DFT results

We ran LDA on In3Pt2(10-10) (space group P-3m1) (t_film = 11.8 Å) (remark: doubtful: it includes the strain energy of another functional's geometry) and found that its E_surf is 1.6 J/m². When a neutral Pt-on-As antisite (6-fold site) in BaPt2As2 (space group I4/mmm) (30-atom cell) is calculated with GGA-PBEsol, the electronic density of states near the Fermi level (within about 0.4 eV) is 0.407 states/eV per atom. We ran r2SCAN+rVV10 on Ni8Si2Zn(010) (space group Immm) (t_film = 9.3 Å) and found that its calculated energy gap is 0.0 eV. We ran PBEsol+D3 on a neutral Zn vacancy (V(Zn)) (site 1 of 5) in Mg2S7Zn5 (space group R3m) (periodic cell with 42 atoms) (remark: doubtful: the moment doesn't fit the electron count, so bands are partly filled on this k-mesh) and found that its total spin magnetic moment of the cell is 1.758 Bohr magnetons and its largest on-site spin moment is 0.413 Bohr magnetons. When Ba2GeN4Si (space group I-4) is calculated with HSE, the calculated energy gap is 3.6 eV. When As5Cu3La3Mg3P (space group P31m) is calculated with AM05 (remark: doubtful: it includes the strain energy of another functional's geometry), the E_form is -0.8 eV per atom. We ran MACE-MPA-0 (machine-learned potential) on Hf7Ir6Mo2Ti (space group C2) and found that its volume per atom is 17 Å3/atom. When a neutral Pt vacancy (V(Pt)) (11-fold site) in Ga4LaPt6 (space group P-6m2) (periodic cell with 33 atoms) is calculated with HSE, the electronic density of states near the Fermi level (within about 0.4 eV) is 0.331 states/eV per atom. We ran PET-OMAD-S (machine-learned potential) on Mo4Nb2W (space group Fmm2) and found that its lowest zone-center optical phonon frequency (negative if imaginary) is 53.54 cm⁻¹. When neutral antisite Ga on the In sublattice (Ga(In)) (next to 1 N) in As2Ga3In3N4 (space group Cm) (periodic cell with 36 atoms) is calculated with r²SCAN, the electronic density of states near the Fermi level (within about 0.4 eV) is 0.063 states/eV per atom. When Pb substituting for Ga in L12 Fe3Ga (space group Pm-3m) (1 in 8) is calculated with r2SCAN+rVV10, the substitutional energy is 2.3 eV. We ran GGA-PBEsol on K4CuAgSbBi (space group Cm) and found that its E_form is -0.3 eV per atom. We ran r²SCAN on CuGe2Hg2Na3S8 (space group C2) and found that its conduction-band effective mass is 0.19 m_e. When At6Cs2Po (space group Fm-3m) is calculated with r²SCAN (remark: doubtful), the mh* (harmonic average over directions) is 0.749 m_e. We ran PET-OMAD-S (machine-learned potential) on BaGeP2 (space group I-42d) and found that its E_form is -0.6 eV per atom. When a neutral Au-on-Cu antisite in AuCu (space group Pmma) (32-atom cell, Cu-rich) is calculated with HSE (remark: doubtful: it includes the strain energy of another functional's geometry), the energy of formation is 0.6 eV. We ran GGA-PBEsol on a neutral P vacancy (V(P)) in As2In4PSb (space group P-42m) (32-atom simulation cell, with respect to the elemental phases) and found that its energy of formation is 2.0 eV. We ran r²SCAN on hcp Au(11-20) (space group P6_3/mmc) (t_film = 8.5 Å) (remark: doubtful) and found that its WF is 5.0 eV. In experiments on Au (phase not stated), the work function is 5.1 eV (measured in UHV). When a neutral Se vacancy (V(Se)) (next to 3 Ga) in a sheet of Ga3InSSe3 (periodic cell with 48 atoms) is calculated with r²SCAN (remark: doubtful), the ionization potential (IP) is 5.7 eV. When PSU(100) (space group P4/nmm) (t_film = 9.3 Å) is calculated with GGA-PBEsol, the magnetic moment per atom is 0.7 Bohr magnetons per atom. We ran r²SCAN on Cs substituting for Fr in Fr2Pd3Te4 (space group Fmmm) (1 in 8) and found that its lattice parameter a is 6.993 Å, its b-axis lattice constant is 12.03 Å, its c-axis length is 15.14 Å, its ⟨dNN⟩ (dopant site, 17-fold coordination) is 4.186 Å and its ΔV/V (per-atom volumes) is -0.312 %. When AgCu2Pt (space group I4/mmm) is calculated with GGA-PBEsol, the E_form is 0.0 eV per atom. We ran MS1 on a film with its surfaces parallel to the (11-20) planes of SeTi (about 8 Å thick, with sulfur in place of the outermost selenium) and found that its WF is 3.3 eV. When BiMoTi4 (space group C2/m) is calculated with PET-MAD-S 1.6 (machine-learned potential), the bulk modulus K is 118 GPa.